Computed values

amorphous SiO2 with 4.1 OH per nm², reaction O-H* + InCp → O-In* + CpH (InCp = (cyclopentadienyl)indium), 1.45 nm² cell, gas at 10 Pa by transition-state theory on r2SCAN+rVV10 (remark: not checked against measurements; one patch of a glass that a learned potential made; the slab has a lower form) => −kB d ln k_des/d(1/T) of the gaseous product at 250 °C 0.53 eV, log₁₀ of the Arrhenius prefactor for desorption of the gaseous reaction product, in s⁻¹, at 250 °C 15.8, log10 of the first-order rate constant for desorption of the gaseous product in s⁻¹ at 250 °C 10.7